Computed values

orthorhombic YTaNi<sub>2</sub>Sn<sub>2</sub> [Pmn2<sub>1</sub>] by r2SCAN shifted to the HSE06 gap → refractive index at 589 nm for light polarized along a 4.71, RI at 589 nm (along b) 4.69, index of refraction along c at a wavelength of 589 nm 4.79
tetragonal Zn<sub>3</sub>Al<sub>12</sub>Ge [P4/mmm] by r2SCAN meta-GGA → average Zn Bader charge -0.61 e, average Al Bader charge 0.26 e, average Ge Bader charge -1.32 e
Co2TiGa [P4/mmm] by r2SCAN meta-GGA → ratio of absorption cross-section to particle volume for a small sphere suspended in water at wavelengths of 400 to 700 nm 7.3 μm²/μm³, ratio of absorption cross-section to particle volume for a small sphere suspended in water at wavelengths of 700 to 1350 nm 3.1 μm²/μm³
orthorhombic Mg<sub>6</sub>GaAl [Amm2] by r2SCAN meta-GGA → lightness (L*) 95, CIELAB red-green coordinate a* 0.00, colour coordinate b* 0.00, chroma (C*<sub>ab</sub>) 0.00
Cu3Co3Se8 [R-3m] by r2SCAN meta-GGA → shortest Co–Se distance 2.37 angstrom, shortest Cu–Se distance 2.37 angstrom
triclinic Rb<sub>3</sub>CuO<sub>3</sub> [P-1] by r2SCAN meta-GGA → electron DOS mass m<sub>de</sub> 18 m_0, effective density of states in the conduction band at room temperature 1.9e+21 cm⁻³, energy separation to the next conduction band 0.44 eV, effective mass of a hole (m*<sub>h</sub>) 7.9 m_0, effective hole mass for density of states calculations 8.5 m_0, effective density of states at the valence band edge at room temperature 6.3e+20 cm⁻³
triclinic HgB<sub>4</sub>O<sub>6</sub>F<sub>2</sub> [P-1] by r2SCAN meta-GGA → ΔE<sub>f</sub> -2.35 eV per atom
Li2ScPuTe4 [P2/m] by r2SCAN+rVV10 → atomic volume 27.8 Å³ per atom
orthorhombic V<sub>12</sub>RuGa<sub>3</sub> [Pmmm] by r2SCAN meta-GGA → NN V–V separation 2.26 angstrom, shortest V–Ru distance 2.62 angstrom, shortest V–Ga distance 2.64 angstrom
monoclinic Sr<sub>4</sub>P<sub>2</sub>O [P2<sub>1</sub>/m] by r2SCAN+rVV10 → shortest Sr–O distance 2.28 angstrom, shortest Sr–P distance 2.98 angstrom
ZrIr2Si2 [P4/nmm] by r2SCAN meta-GGA → wavelength at the reflectance minimum 660 nm, reflectance at the dip 42 %
monoclinic YCuGa [C2/m] by r2SCAN meta-GGA → real part of the dielectric function at 633 nm -5.2, imaginary dielectric function ε<sub>2</sub>(633 nm) 14
BaHfSi3O9 [P-6c2] by r2SCAN shifted to the HSE06 gap → refractive index extrapolated to infinite wavelength 1.66, high-frequency dielectric constant 2.74, n at 589 nm 1.67, optical birefringence (λ → ∞) 0.003, birefringence value (Δn) at λ = 589 nm 0.002, V<sub>d</sub> 66
rhombohedral Tl<sub>4</sub>Nd<sub>3</sub>TmS<sub>8</sub> [R-3m] by r2SCAN+rVV10 → effective mass of electrons 0.91 m_0
CaWF5 [C2/c] by r2SCAN+U shifted to the HSE06 gap → RI at 589 nm (along b) 1.53, principal index of refraction at λ = 589 nm with vibration direction 4° from c 1.53, refractive index at 589 nm nearly parallel to a* 1.54
orthorhombic Cs<sub>2</sub>AgPtO<sub>4</sub> [Amm2] by r2SCAN meta-GGA → ΔE<sub>f</sub> -0.86 eV per atom
orthorhombic CaCo<sub>5</sub>Si<sub>3</sub> [Cmcm] by r2SCAN meta-GGA → ⟨V<sub>Bader</sub>⟩(Ca) 13.1 Å^3, ⟨V<sub>Bader</sub>⟩(Co) 13.2 Å^3, ⟨V<sub>Bader</sub>⟩(Si) 14.8 Å^3
hexagonal La<sub>6</sub>CoZn<sub>2</sub> [P-62m] by r2SCAN meta-GGA → crystallographic density D<sub>x</sub> 6.67 g/cm³
trigonal MgPtPuO<sub>6</sub> [P-31c] by HSE06 hybrid DFT → calculated min. direct gap 2.35 eV
Nb4GeC3 [P63/mmc] by r2SCAN meta-GGA → average Nb Bader charge 1.59 e, average Ge Bader charge -0.84 e, average C Bader charge -1.84 e
tetragonal KNaLiPS<sub>4</sub> [I-4] by r2SCAN shifted to the HSE06 gap → ordinary-ray index of refraction at a wavelength of 589 nm 2.04, index of refraction along c at a wavelength of 589 nm 2.01
hexagonal Pt<sub>2</sub>HfAl [P6<sub>3</sub>/mmc] by r2SCAN meta-GGA → imaginary part of the interband dielectric function at 0.5 eV 22, imaginary part of the interband dielectric function at 0.75 eV 16, imaginary part of the interband dielectric function at 1 eV 9.0, imaginary part of the interband dielectric function at 1.25 eV 8.4, imaginary part of the interband dielectric function at 1.5 eV 17, imaginary part of the interband dielectric function at 2 eV 12
tetragonal TiP<sub>2</sub>S<sub>6</sub> [P4<sub>2</sub>/m] by r2SCAN meta-GGA → ΔE<sub>f</sub> -0.62 eV per atom
Zr3TiSe8 [R-3m] by r2SCAN+rVV10 → average Zr Bader charge 2.02 e, average Ti Bader charge 1.75 e, average Se Bader charge -0.98 e
tetragonal CaGeP [P4/nmm] by r2SCAN meta-GGA → electric field gradient V<sub>zz</sub> at Ca 3.47 ×10²¹ V/m², Ca quadrupolar asymmetry parameter η<sub>Q</sub> 0.00, absolute value of the nuclear quadrupole coupling constant of calcium 3.42 MHz, highest Ca NQR frequency 0.733 MHz, electric field gradient V<sub>zz</sub> at Ge -15.9 ×10²¹ V/m², Ge quadrupolar asymmetry parameter η<sub>Q</sub> 0.00
orthorhombic RbAg<sub>2</sub>Br<sub>3</sub> [Cmcm] by r2SCAN+rVV10 → electron mass parallel to the b-axis 0.32 m_0, electron effective mass along [100] 0.36 m_0, conduction-band effective mass along c 0.42 m_0
orthorhombic Sr<sub>3</sub>SnSe<sub>4</sub> [Pmm2] by r2SCAN+rVV10 → conduction-band effective mass along c 0.15 m_0, electron effective mass along [100] 0.30 m_0, electron mass parallel to the b-axis 15 m_0
monoclinic Ca<sub>3</sub>Mg<sub>2</sub>Sn<sub>4</sub> [C2/m] by r2SCAN meta-GGA → elastic constant C<sub>44</sub> 20.8 GPa, elastic constant C<sub>55</sub> 25.2 GPa, elastic constant C<sub>66</sub> 35.7 GPa, elastic constant C<sub>15</sub> 2.5 GPa, elastic constant C<sub>25</sub> -4.6 GPa, elastic constant C<sub>35</sub> -1.5 GPa
monoclinic Y<sub>2</sub>MgRhO<sub>6</sub> [P2<sub>1</sub>/c] by HSE06 hybrid DFT → calculated E<sub>gap</sub> 1.66 eV
tetragonal HfRhPtIn [I-4m2] by r2SCAN meta-GGA → imaginary part of the interband dielectric function at 0.5 eV 44, imaginary part of the interband dielectric function at 0.75 eV 31, imaginary part of the interband dielectric function at 1 eV 27, imaginary part of the interband dielectric function at 1.25 eV 23, imaginary part of the interband dielectric function at 1.5 eV 22, imaginary part of the interband dielectric function at 2 eV 25
tetragonal YMgSn<sub>2</sub> [P4/mmm] by r2SCAN meta-GGA → lightness (L*) 82, CIELAB red-green coordinate a* 3, colour coordinate b* 0.00, chroma (C*<sub>ab</sub>) 3
trigonal FrAsP<sub>2</sub>O<sub>8</sub> [P-3] by r2SCAN meta-GGA → calculated min. direct gap 4.31 eV, calculated band gap including spin-orbit coupling 4.14 eV, calculated spin-orbit-corrected direct band-gap energy 4.28 eV